First-principles data

Formula  Case  Functional  Remark  Result
Be-doped anatase TiO₂ with 1 Be substituting for Ti and 1 oxygen vacancy per 8 formula units  lowest in energy of the arrangements tried, cell shape and volume relaxed, space group P1  r2SCAN+rVV10  not checked against measurements  mean bond length of Ti 1.916 Å; shortest bond of Ti 1.709 Å; effective coordination number of Ti 5.3; largest displacement of Ti from its ideal site 0.42 Å; mean bond length of Be 1.640 Å; shortest bond of Be 1.606 Å
rutile-structured TiO₂ with Ti-site co-substitution of 1 Ga and 1 Ta per 8-f.u. supercell  space group Cm, lowest-energy configuration sampled, fully relaxed at zero pressure  r2SCAN+rVV10  not checked against measurements  mean bond length of Ti 1.952 Å; shortest bond of Ti 1.837 Å; effective coordination number of Ti 5.8; largest displacement of Ti from its ideal site 0.14 Å; mean bond length of Ga 1.981 Å; shortest bond of Ga 1.964 Å
anatase TiO₂ supercell of 8 formula units with 1 Bi and 1 Ta substituting for Ti  lowest in energy of the arrangements tried, cell shape and volume relaxed, space group P1  r2SCAN+rVV10  not checked against measurements  mean bond length of Ti 1.937 Å; shortest bond of Ti 1.765 Å; effective coordination number of Ti 5.6; largest displacement of Ti from its ideal site 0.36 Å; mean bond length of Bi 2.291 Å; shortest bond of Bi 2.203 Å
anatase TiO₂:Ba (2 Ba replacing Ti, 2 O vacancies, 8-formula-unit cell)  energetically most favorable arrangement found, stress-free cell (P1̄)  GGA-PBEsol  not checked against measurements; the anatase cell is probably only metastable  mean bond length of Ti 1.874 Å; shortest bond of Ti 1.722 Å; effective coordination number of Ti 4.5; largest displacement of Ti from its ideal site 0.47 Å; mean bond length of Ba 2.676 Å; shortest bond of Ba 2.534 Å
rutile TiO₂ supercell (8 formula units) with 1 Si substituting for Ti  pseudomorphic (101) film on MoO₂, P1 symmetry  r2SCAN+rVV10  not checked against measurements  mean bond length of Ti 1.939 Å; shortest bond of Ti 1.823 Å; effective coordination number of Ti 5.2; largest displacement of Ti from its ideal site 0.28 Å; mean bond length of Si 1.747 Å; shortest bond of Si 1.695 Å
α-PbO2-type TiO2 with 1 Mg for Ti and 2 F for O in 16 formula units  lowest arrangement found, stress-free, space group C2  r2SCAN+rVV10  not checked against measurements; the α-PbO2-type cell's phonons weren't tested  mean bond length of Ti 1.936 Å; effective coordination number of Ti 5.5; mean bond length of Mg 2.010 Å; effective coordination number of Mg 5.9
rutile-structured TiO₂ with 2 lanthanum substituted for titanium and 1 missing oxygen atom per 8 formula units  lowest-energy arrangement considered, 0% biaxial epitaxial strain, (001) film, SG P1  r2SCAN+rVV10  not checked against measurements; the rutile cell is partly reconstructed  mean bond length of Ti 1.895 Å; shortest bond of Ti 1.730 Å; effective coordination number of Ti 4.8; largest displacement of Ti from its ideal site 0.75 Å; mean bond length of La 2.414 Å; shortest bond of La 2.313 Å
anatase TiO₂ supercell of 8 formula units with 1 Mg and 1 W substituting for Ti  energetically most favorable arrangement found, stress-free cell (P4̄2m)  r2SCAN+rVV10  not checked against measurements  mean bond length of Ti 1.945 Å; effective coordination number of Ti 5.9; mean bond length of Mg 2.034 Å; effective coordination number of Mg 6; mean bond length of W 1.905 Å; effective coordination number of W 5.8
anatase TiO2 with 1 Mg for Ti and 1 interstitial Mg in 8 formula units  lowest arrangement found, stress-free, space group P1  r2SCAN+rVV10  not checked against measurements  mean bond length of Ti 1.945 Å; effective coordination number of Ti 5.7; mean bond length of Mg 2.007 Å; effective coordination number of Mg 5.4
Mg-doped anatase TiO₂ with 1 Mg substituting for Ti and 1 oxygen vacancy per 8 formula units  space group Cm, lowest-energy configuration sampled, fully relaxed at zero pressure  r2SCAN+rVV10  not checked against measurements; the anatase cell is probably only metastable  mean bond length of Ti 1.916 Å; shortest bond of Ti 1.768 Å; effective coordination number of Ti 5.4; largest displacement of Ti from its ideal site 0.30 Å; mean bond length of Mg 2.014 Å; shortest bond of Mg 1.957 Å
rutile TiO₂ supercell (8 formula units) with 1 Si substituting for Ti  biaxially strained (001) film, ε = -2%, space group C2/m  r2SCAN+rVV10  not checked against measurements  mean bond length of Ti 1.935 Å; shortest bond of Ti 1.869 Å; effective coordination number of Ti 5.9; largest displacement of Ti from its ideal site 0.15 Å; mean bond length of Si 1.799 Å; shortest bond of Si 1.781 Å
Sc/Ta-substituted TiO₂ with the α-PbO₂ crystal structure (1 Ti-site Sc and 1 Ti-site Ta per 16 f.u.)  lowest in energy of the arrangements tried, cell shape and volume relaxed, space group P1  r2SCAN+rVV10  not checked against measurements; the α-PbO2-type cell's phonons weren't tested  mean bond length of Ti 1.941 Å; effective coordination number of Ti 5.5; mean bond length of Ta 1.973 Å; effective coordination number of Ta 5.7; mean bond length of Sc 2.076 Å; effective coordination number of Sc 5.9
rutile-phase TiO₂ in which, per 8 formula units, W occupies 2 of the Ti sites and 1 Ti site is left empty  energetically most favorable arrangement found, stress-free cell (C2/m)  r2SCAN+rVV10  not checked against measurements; its symmetry isn't settled  mean bond length of Ti 1.938 Å; shortest bond of Ti 1.768 Å; effective coordination number of Ti 5.5; largest displacement of Ti from its ideal site 0.18 Å; mean bond length of W 1.883 Å; shortest bond of W 1.794 Å
N/F-substituted TiO₂ with the α-PbO₂ crystal structure (1 O-site N and 1 O-site F per 16 f.u.)  lowest in energy of the arrangements tried, cell shape and volume relaxed, space group P1  r2SCAN+rVV10  not checked against measurements; the α-PbO2-type cell's phonons weren't tested  mean bond length of Ti 1.942 Å; effective coordination number of Ti 5.5
rutile-structured TiO₂ with Ti-site co-substitution of 1 Zn and 2 Sb per 8-f.u. supercell  lowest-energy configuration found, zero stress, space group Imm2  r2SCAN+rVV10  not checked against measurements  mean bond length of Ti 1.950 Å; shortest bond of Ti 1.826 Å; effective coordination number of Ti 5.7; largest displacement of Ti from its ideal site 0.18 Å; mean bond length of Sb 1.979 Å; shortest bond of Sb 1.951 Å
brookite TiO₂ with 2 substitutional Sc_Ti and 1 V_O in 16 formula units  lowest in energy of the arrangements tried, cell shape and volume relaxed, space group P1  r2SCAN+rVV10  not checked against measurements; the brookite cell's phonons weren't tested  mean bond length of Ti 1.924 Å; effective coordination number of Ti 5.4; mean bond length of Sc 2.083 Å; effective coordination number of Sc 5.9
anatase TiO2 with 1 Al for Ti and 1 interstitial Li in 16 formula units  lowest arrangement found, stress-free, space group C2  r2SCAN+rVV10  not checked against measurements  mean bond length of Ti 1.946 Å; effective coordination number of Ti 5.9; mean bond length of Al 1.909 Å; effective coordination number of Al 6; mean bond length of Li 1.876 Å; effective coordination number of Li 4
anatase TiO2 with 5 Hf for Ti in 8 formula units  one quasi-random cell, stress-free, space group P2  r2SCAN+rVV10  not checked against measurements  mean bond length of Ti 1.966 Å; shortest bond of Ti 1.924 Å; effective coordination number of Ti 5.9; largest displacement of Ti from its ideal site 0.05 Å; mean bond length of Hf 2.064 Å; shortest bond of Hf 2.016 Å
rutile TiO2  (100) film at -2% biaxial strain, space group Pnnm  r2SCAN+rVV10  not checked against measurements  mean bond length of Ti 1.943 Å; shortest bond of Ti 1.929 Å; effective coordination number of Ti 6; largest displacement of Ti from its ideal site 0.00 Å; largest displacement of O from its ideal site 0.08 Å
periodic (110) heterostructure of rutile-structured TiO₂ and GeO₂  1 and 1 cation planes in turn, stress-free, space group Pmmm  r2SCAN+rVV10  not checked against measurements  mean bond length of Ti 1.935 Å; shortest bond of Ti 1.914 Å; effective coordination number of Ti 6; largest displacement of Ti from its ideal site 0.00 Å; mean bond length of Ge 1.908 Å; shortest bond of Ge 1.891 Å
TiO₂ (structure type α-PbO₂) with Hf-for-Ti substitution at a level of 4 Hf per 8 f.u.  one SQS realization, zero-stress geometry, s.g. P1  r2SCAN+rVV10  not checked against measurements; the α-PbO2-type cell's phonons weren't tested  mean bond length of Ti 1.951 Å; effective coordination number of Ti 5.5; mean bond length of Hf 2.069 Å; effective coordination number of Hf 5.8
anatase TiO2 with 3 Sc for Ti and 1 interstitial Sc in 12 formula units  lowest arrangement found, stress-free, space group P1  r2SCAN+rVV10  not checked against measurements  mean bond length of Ti 1.935 Å; effective coordination number of Ti 5.4; mean bond length of Sc 2.073 Å; effective coordination number of Sc 5.7
anatase TiO2 with 4 interstitial H and 1 Ti vacancy in 16 formula units  lowest arrangement found, stress-free, space group P-4  r2SCAN+rVV10  not checked against measurements  mean bond length of Ti 1.943 Å; effective coordination number of Ti 5.9; mean bond length of H 0.993 Å; effective coordination number of H 1
periodic (110) heterostructure of rutile-structured TiO₂ and SiO₂  3 and 1 cation planes in turn, stress-free, space group Pmma  r2SCAN+rVV10  not checked against measurements; functionals give different space groups  mean bond length of Ti 1.934 Å; shortest bond of Ti 1.910 Å; effective coordination number of Ti 6; largest displacement of Ti from its ideal site 0.10 Å; mean bond length of Si 1.820 Å; shortest bond of Si 1.756 Å